First-principles data

Crystal & Space group & Theory & Result \\
\hline
TaFeCoZn & F-43m & DFT (r2SCAN) & density of states at the Fermi energy including spin-orbit interaction 0.42 per eV per atom; E_coh with spin-orbit coupling 4.64 eV atom⁻¹ \\
TaIrCu & Imm2, no. 44 & DFT (r2SCAN) & density of states at the Fermi energy including spin-orbit interaction 0.52 per eV per atom; E_coh with spin-orbit coupling 6.32 eV atom⁻¹ \\
PbFeIn₂O₆ & R3, no. 146 & r2SCAN+U & density of states at the Fermi energy including spin-orbit interaction 0.14 per eV per atom \\
Nb₃Sb₂S₆ & P6₃/mcm, no. 193 & DFT (r2SCAN) & density of states at the Fermi energy including spin-orbit interaction 0.39 per eV per atom \\
Sc₆GeSb₂Se₃ & C2/m, no. 12 & DFT (r2SCAN) & density of states at the Fermi energy including spin-orbit interaction 0.35 per eV per atom \\
La₃RhBi & Cmcm, no. 63 & r2SCAN+rVV10 & density of states at the Fermi energy including spin-orbit interaction 0.89 per eV per atom \\
Ba8AgSn2 & C2/m & DFT (r2SCAN) & density of states at the Fermi energy including spin-orbit interaction 0.36 per eV per atom \\
Sc₂IrZn & Fm3̄m, no. 225 & DFT (r2SCAN) & density of states at the Fermi energy including spin-orbit interaction 0.52 per eV per atom; E_coh with spin-orbit coupling 4.75 eV atom⁻¹ \\
HfZrSn & P-62m & DFT (r2SCAN) & density of states at the Fermi energy including spin-orbit interaction 0.47 per eV per atom \\
Y₄SiSbSe₂ & P2/m, no. 10 & r2SCAN+rVV10 & density of states at the Fermi energy including spin-orbit interaction 0.23 per eV per atom \\
Pa2Se4I & Ima2 & r2SCAN+rVV10 & density of states at the Fermi energy including spin-orbit interaction 0.48 per eV per atom \\
YPtSn & Pnma, no. 62 & DFT (r2SCAN) & density of states at the Fermi energy including spin-orbit interaction 0.42 per eV per atom \\